Calculated properties

Crystal & Symmetry & System & Functional & Remark & Defect formation enthalpy ΔHf [eV] \\
\hline
HgMgTe2 & No. 160 & point defect Te_Hg^{×}, 28-atom simulation cell, with respect to the elemental phases & r²SCAN & doubtful & 1.56 \\
K2SnSe3 & No. 2 & point defect V_Sn^{×}, 36-atom simulation cell, with respect to the elemental phases & r²SCAN+rVV10 & doubtful: it includes the strain energy of another functional's geometry & 2.54 \\
RbFeSe2 & No. 15 & point defect V_Se^{×}, 32-atom simulation cell, with respect to the elemental phases & r²SCAN+rVV10 & doubtful: it includes the strain energy of another functional's geometry & 2.12 \\
Ta5NbC6 & No. 164 & point defect V_Ta^{×} (site 2 of 3), 48-atom simulation cell, with respect to the elemental phases & BEEF-vdW & doubtful: it includes the strain energy of another functional's geometry & 3.92 \\
Sr2Bi2O2Te3 & C2/m & neutral Te-on-Bi antisite, 27-atom cell, from the pure elements & HSE & doubtful: it includes the strain energy of another functional's geometry & 1.76 \\
Zr3TiTe8 & C2/m & neutral Te vacancy (site 3 of 4), 24-atom cell, from the pure elements & HSE06+D3(BJ) & doubtful: it includes the strain energy of another functional's geometry & 3.43 \\
Zr5TiN6 & P-3m1 & neutral N vacancy (site 1 of 3), 36-atom cell, from the pure elements & r²SCAN+D3(BJ)-ATM & - & 3.69 \\
CaZrIr2 & No. 123 & point defect V_Ca^{×}, 32-atom simulation cell, with respect to the elemental phases & HSE & doubtful: it includes the strain energy of another functional's geometry & 3.06 \\
In2PSb & No. 1 & point defect In_Sb^{×} (site 1 of 2), 32-atom simulation cell, with respect to the elemental phases & LDA & doubtful: it includes the strain energy of another functional's geometry & 1.43 \\
Ga4Al3Sb7 & R3 & neutral Al vacancy, 28-atom cell, from the pure elements & SevenNet-l3i5 (machine-learned potential) & - & 1.25 \\
MnWN2 & No. 194 & point defect V_W^{×}, 32-atom simulation cell, with respect to the elemental phases & GGA-PBEsol & - & 1.96 \\
La2Rh3GaSi4 & No. 115 & point defect V_Si^{×} (site 1 of 3), 30-atom simulation cell, with respect to the elemental phases & r²SCAN+SOC & doubtful: it includes the strain energy of another functional's geometry & 1.94 \\